First-principles data

| Crystal | System | Theory | Remark | Isotropic ²⁷Al hyperfine coupling a [MHz] | Axial ²⁷Al hyperfine coupling b (A∥ = a + 2b) [MHz] |
|---|---|---|---|---|---|
| sapphire (alumina) | lanthanum-on-aluminum substitution, charge +2, spin 1, about C1 symmetry, nucleus: Al with 6 O at 1.84 to 1.98 Å, 1.88 Å from the atom with the most spin | DD-PBE0 on HSE06 geometries | the isotropic part lacks core polarization | -6.96 | 0.39 |
| aluminum nitride | hydrogen interstitial defect adjacent to a hydrogen interstitial defect, charge -1, spin 1/2, about C3v symmetry, nucleus: Al with 4 N at 1.87 to 1.90 Å, 3.67 Å from the atom with the most spin, mean of 3 alike | HSE | this charge is never the stable one; the isotropic part lacks core polarization | 3.55 | 0.42 |